Si-doped InP (F-43m, 3.1×10²⁰ cm⁻³, 1.56% of In sites substituted), neutral dopant repeated periodically, cell clamped at the dopant-free r2SCAN+rVV10 lattice, SO coupling ignored; TASK on r²SCAN geometries (remark: the same calculation in HSE06 missed its lab check; the sampled k-points may miss some valleys); rise of the absorption edge (undoped host with as many electrons in jellium) 0.703 eV; optical effective mass (undoped host with as many electrons in jellium) 0.266 m_e; unscreened plasma energy (undoped host with as many electrons in jellium) 1.26 eV
GaAs (F-43m) with Ge on 3.12% of the As sites (6.9×10²⁰ cm⁻³), periodic array of neutral dopants, at the undoped r2SCAN lattice, no spin-orbit coupling; HSE06 on r²SCAN geometries (remark: this method missed its lab check); rise of the absorption edge (undoped host with as many holes in rigid bands) 0.437 eV; optical effective mass (undoped host with as many holes in rigid bands) 0.403 m_e; unscreened plasma energy (undoped host with as many holes in rigid bands) 1.53 eV
R3m InGaZnO4 with 25% of the Zn atoms replaced by Lu (3.1×10²¹ cm⁻³), ordered uncharged dopants in a crystal with separate gallium and zinc layers, r2SCAN-optimized lattice of the undoped material, spin-orbit effects ignored; TASK on r²SCAN geometries (remark: the same calculation in HSE06 missed its lab check); rise of the absorption edge (undoped host with as many electrons in rigid bands) 1.906 eV; optical effective mass (undoped host with as many electrons in rigid bands) 0.655 m_e; unscreened plasma energy (undoped host with as many electrons in rigid bands) 2.54 eV
R3m InGaZnO4 with 25% of the Zn atoms replaced by Ta (3.1×10²¹ cm⁻³), Ga and Zn on separate crystal planes, periodically arranged neutral dopants, cell fixed to the undoped r2SCAN one, site point group m, spin-orbit interaction omitted; LAK on r²SCAN geometries (remark: the same calculation in HSE06 missed its lab check; another form is close in energy, and other methods may prefer it); rise of the absorption edge (undoped host with as many electrons in rigid bands) 2.670 eV; optical effective mass (undoped host with as many electrons in rigid bands) 0.780 m_e; unscreened plasma energy (undoped host with as many electrons in rigid bands) 3.29 eV
Mg-doped GaAs (F-43m, 6.9×10²⁰ cm⁻³, 3.12% of Ga sites substituted), periodic neutral impurities, r2SCAN lattice of the undoped host, spin-orbit coupling neglected; HSE06 on r²SCAN geometries (remark: this method missed its lab check); rise of the absorption edge (undoped host with as many holes in rigid bands) 0.437 eV; optical effective mass (undoped host with as many holes in rigid bands) 0.403 m_e; unscreened plasma energy (undoped host with as many holes in rigid bands) 1.53 eV
R3m InGaZnO4 with 11.1% of the Zn atoms replaced by Ge (1.4×10²¹ cm⁻³), ordered uncharged dopants in a crystal with separate gallium and zinc layers, r2SCAN-optimized lattice of the undoped material, spin-orbit effects ignored; r²SCAN (remark: the same calculation in HSE06 missed its lab check); rise of the absorption edge (undoped host with as many electrons in rigid bands) 1.882 eV; optical effective mass (undoped host with as many electrons in rigid bands) 0.639 m_e; unscreened plasma energy (undoped host with as many electrons in rigid bands) 2.42 eV
In2O3 (Ia-3) with Nb on 6.25% of the In sites (1.9×10²¹ cm⁻³), periodic array of neutral dopants, site beside 6 O, at the undoped r2SCAN lattice, site symmetry 2, no spin-orbit coupling; r²SCAN (remark: the same calculation in HSE06 missed its lab check; another form is close in energy, and other methods may prefer it); rise of the absorption edge (undoped host with as many electrons in rigid bands) 1.716 eV; optical effective mass (undoped host with as many electrons in rigid bands) 0.463 m_e; unscreened plasma energy (undoped host with as many electrons in rigid bands) 2.38 eV
ZnO (P63mc) with H on 2.08% of the O sites (8.8×10²⁰ cm⁻³), periodic array of neutral dopants, at the undoped r2SCAN lattice, site symmetry 3m, no spin-orbit coupling; HSE06 on r²SCAN geometries (remark: this method missed its lab check; another form is close in energy, and other methods may prefer it); rise of the absorption edge (undoped host with as many electrons in rigid bands) 1.134 eV; optical effective mass (undoped host with as many electrons in rigid bands) 0.419 m_e; unscreened plasma energy (undoped host with as many electrons in rigid bands) 1.70 eV